Simulation summary

With r2SCAN meta-GGA, we obtain for an O atom (bonded to 1 In, 1 Ga and 2 Zn; 3.56 Å from the defect) at an O vacancy holding two H (charge +2; as one H on metal and a hydroxyl; the missing O was bonded to 2 In and 2 Zn; nearest metals In at 2.0 Å, Zn at 2.5 Å, In at 2.8 Å, Zn at 3.1 Å and Zn at 3.5 Å) in In-Ga-Zn oxide (amorphous, 1:1:2 metal atomic ratio) (remark: not checked against measurements; a learned potential made the glass; without the cell's charged background, about 0.2 eV higher per unit of positive charge; with the core hole its sign may differ) an O 1s BE shift (initial state only) vs. mean O BE of the defect-free film of 0.81 eV and an initial-state ΔBE(O 1s) vs. the same atom without the defect of 0.13 eV.
Calculations on a 5-atom Au cluster on Si(111), with one CH3 on each top Si atom (lowest form found, unreacted with the surface) with rev-vdW-DF2 (remark: the same calculation in r2SCAN+rVV10 missed its lab check; a larger cell may hold a lower, longer shape) yield an energy per atom above the bulk-metal reference of 1.47 eV, an energy released per atom on forming the adsorbed cluster from free gas-phase atoms (positive if exothermic) of 1.90 eV and a reaction energy for dissociation into adsorbed fragments of 3 and 2 atoms of 1.79 eV.